First-principles data

RPBE gives a Mn adatom on Ta(100) (remark: the same calculation in r2SCAN+rVV10 missed its lab check on barriers; functionals disagree on its spin) a hopping diffusion barrier in the easiest direction of 1.072 eV.
RPBE predicts that an isolated Al adatom on Mo(110) under 1.5% biaxial tensile strain (remark: not checked against measurements) has a hopping diffusion barrier in the easiest direction of 0.444 eV.
PBEsol gives a C adatom on Au(111) (remark: the same calculation in r2SCAN+rVV10 missed its lab check on barriers) a hopping diffusion barrier in the easiest direction of 0.561 eV.
RPBE gives a single Pd adatom on clean ZrN(100) (remark: the same calculation in r2SCAN+rVV10 missed its lab check on barriers; the program warned about an electronic state) a hopping diffusion barrier in the easiest direction of 0.064 eV.
RPBE gives an isolated Re adatom on clean Ta-terminated θ-TaN(0001) (remark: the same calculation in r2SCAN+rVV10 missed its lab check on barriers) a hopping diffusion barrier in the easiest direction of 0.352 eV.
r2SCAN+rVV10 predicts that a Bi adatom on W(100) (remark: this method missed its lab check on barriers; the slab's magnetism may be an artefact) has a hopping diffusion barrier in the easiest direction of 0.959 eV and a hopping diffusion barrier in the second easiest direction of 1.225 eV.
r2SCAN+rVV10 predicts that a lone ruthenium atom on copper (111) carrying 25% of a monolayer of chlorine (remark: not checked against measurements; the search for paths was incomplete; the adatom is metastable, as it's lower once it enters or rearranges the surface; the added element's arrangement is assumed) has a hopping diffusion barrier in the easiest direction of 0.401 eV.